DFT results

Formula, Case, Theory, Remark, Activation barrier from the separately adsorbed reactants [eV]
reaction CH₃C(CH₂)CH₃* + O* → CH₃C(CH₂)CH₂* + OH* on the Mo(110) surface, -, rev-vdW-DF2, this method missed its lab check, 1.24
the reaction CH3C(C)C(CH)CH3* + O* → CH3C(C)C(C)CH3* + OH* on Ru(10-11), -, RPBE//rev-vdW-DF2, -, 1.40
reaction Ir(cod)(Cp)* + O* → Ir(cyclo[CCHCHCHCH])(cod)* + OH* on Ir(211), "cod: 1,5-cyclooctadiene", rev-vdW-DF2, this method missed its lab check, 1.32
reaction CH₂C(O)CHCCHCH* + O* → CH₂C(O)CHCCHC* + OH* on the Rh(111) surface, -, r2SCAN+rVV10//rev-vdW-DF2, the same calculation in rev-vdW-DF2 missed its lab check; the slab's lower magnetic state isn't used, 1.62
NbF₂* + H* → NbF* + HF* on Si-terminated NbSi₂(101̄2), -, optB88-vdW//rev-vdW-DF2, "the same calculation in rev-vdW-DF2 missed its lab check; the surface itself rearranges; the saddle is only one stage's, and another may be higher; DFT didn't follow the whole path; the saddle is mainly another motion than the bond's breaking", 1.48